Q: What does r²SCAN on HSE06 geometries give for the carbon–fluorine complex (CO–FO) in ordered Hf₀.₅Zr₀.₅O₂ in No. 7 (polar orthorhombic phase, Hf and Zr in alternate (001) planes, charge 0, spin 1/2, on the O site with 1 Hf and 2 Zr at a mean 2.11 Å and the O site with 2 Hf and 2 Zr at a mean 2.19 Å, about C1 symmetry, nucleus: C with 2 Hf at 2.15 to 2.26 Å and 2 Zr at 2.20 to 2.22 Å, part of the defect and with the most spin) (remark: this charge is never the stable one; in a test radical the isotropic part was over 25% off the all-electron value)?
A: The isotropic HFCC for ¹³C is 79.6 MHz and the dipolar part of the ¹³C hyperfine interaction, (A∥ − A_iso)/2 is 59.4 MHz.

Q: What does HSE06 give for the beryllium–silicon complex (BeC–SiC) in diamond (carbon) (charge -1, spin 1/2, about C3v symmetry, nucleus: C with 4 C at 1.52 to 1.55 Å, 2.66 Å from the atom with the most spin, mean of 3 alike)?
A: The isotropic HFCC for ¹³C is 9.84 MHz, the dipolar part of the ¹³C hyperfine interaction, (A∥ − A_iso)/2 is 1.76 MHz, the spin density integrated over the atom's Voronoi cell is 0.013 electrons, the spin-up minus spin-down s occupation in the atom's PAW sphere is 0.002 electrons and the integrated p spin density inside the atomic PAW sphere is 0.008 electrons.

Q: What does r²SCAN on HSE06 geometries give for a beryllium atom occupying a silicon lattice site (BeSi) in zinc blende silicon carbide (3C polytype, charge 0, spin 1, about C2v symmetry, nucleus: C with 3 Si at 1.87 Å and 1 Be at 2.11 Å, with the most spin, mean of 2 alike) (remark: in a test radical the isotropic part was over 25% off the all-electron value)?
A: The isotropic HFCC for ¹³C is 41.7 MHz and the dipolar part of the ¹³C hyperfine interaction, (A∥ − A_iso)/2 is 20.2 MHz.

Q: What does HSE06 give for C on O's site next to C on O's site in HfO2 in Pca21 (charge +1, spin 1/2, on the O site with 4 Hf at a mean 2.18 Å and the O site with 4 Hf at a mean 2.18 Å, about C1 symmetry, nucleus: C with 1 C at 1.31 Å and 4 Hf at 2.23 to 2.58 Å, part of the defect and with the most spin) (remark: the electron may be partly the host's own)?
A: The isotropic HFCC for ¹³C is 6.41 MHz, the dipolar part of the ¹³C hyperfine interaction, (A∥ − A_iso)/2 is 28.1 MHz, the spin density integrated over the atom's Voronoi cell is 0.306 electrons, the spin-up minus spin-down s occupation in the atom's PAW sphere is 0.006 electrons and the integrated p spin density inside the atomic PAW sphere is 0.142 electrons.

Q: What does DD-PBE0 on HSE06 geometries give for the carbon–zinc complex (CO–ZnAl) in alpha-alumina (charge -1, spin 1, about C1 symmetry, nucleus: C with 3 Al at 1.91 to 2.07 Å and 1 Zn at 2.14 Å, part of the defect and with the most spin)?
A: The isotropic HFCC for ¹³C is 23.3 MHz, the dipolar part of the ¹³C hyperfine interaction, (A∥ − A_iso)/2 is -34.5 MHz and the spin density integrated over the atom's Voronoi cell is 1.433 electrons.